DFT results

DFT (PBEsol) gives the (110) face of tetragonal Sc4AlN5 (I4/m) (14.7 Å film) an E_vac − E_VBM of 3.52 eV. r2SCAN meta-GGA predicts that the (11-20) face of rhombohedral Al2PAs (R3m) (7.9 Å film) has an E_vac − E_VBM of 5.85 eV. CHGNet 0.3.0 (machine-learned potential) predicts that the (110) face of face-centered cubic Pd (9.8 Å film) has a surface formation energy of 1.21 J/m². As measured, Pd (fcc, Fm-3m) has a mean surface energy of 2.1 J/m². rVV10 gives Hg substituting for Sb in ScGeSbTe4 (R3m) (1 in 4) a substitution energy of 0.15 eV. DFT (PBEsol) predicts that a neutral missing Ga atom (v_Ga) in trigonal GaAlNP (P3m1) (36-atom cell) (remark: doubtful: the moment doesn't fit the electron count, so bands are partly filled on this k-mesh) has a total magnetic moment per cell of 0.768 μ_B and a largest atomic spin magnetic moment of 0.066 μ_B. DFT (PBEsol) predicts that the (010) face of orthorhombic ZrPtSi (Pnma) (7.8 Å film) has a vacuum work function of 4.49 eV. PET-OMat-S (machine-learned potential) gives the (001) face of MnP-type NiGe (8.8 Å film) a surface formation energy of 1.24 J/m². DFT-LDA gives a free-standing 2D crystal of monoclinic Sb4Se3Te3 (C2/m) (2 layers) an electron affinity (EA) of 4.68 eV. DFT-LDA gives monoclinic SnGe2SiO8 (P2) a computed maximum gap around the Fermi energy of 2.547 eV and a computed ε(lowest unoccupied) − ε(highest occupied) of 2.547 eV. DFT (PBE) predicts that the (001) face of rock salt PbSe (Fm-3m) (6.1 Å film) has a computed energy band gap of 1.22 eV. As measured, bulk PbSe (cubic, Fm-3m) has a band gap of 0.27 eV (300 K). PET-OMAD-S (machine-learned potential) gives monoclinic Na3YIn2S6 (C2/m) a bulk elastic modulus of 48 GPa. rVV10 gives a free-standing 2D crystal of 1T-HfSe2 (P-3m1) (2 layers) an electron affinity (EA) of 5.09 eV. CHGNet 0.3.0 (machine-learned potential) predicts that the (10-10) face of trigonal MnPdTe2 (P-3m1) (14.3 Å film) has a surface formation energy of 0.13 J/m². HSEsol predicts that neutral interstitial S (S_i) in trigonal MgZn2S3 (P3m1) (24-atom cell) has a computed maximum gap around the Fermi energy of 3.127 eV and a computed ε(lowest unoccupied) − ε(highest occupied) of 3.127 eV. HSE06@PBE predicts that the (111) face of cubic C (Fd-3m) (12.3 Å film, hydrogen-capped) has a computed minimum vertical band gap of 3.385 eV. Measurements on bulk C (diamond, Fd-3m) find a smallest direct gap of 7.3 eV (298 K). PBE+D3 gives the (110) face of tetragonal MgZnO2 (P4/mmm) (8.5 Å film) an electron affinity (EA) of 3.34 eV.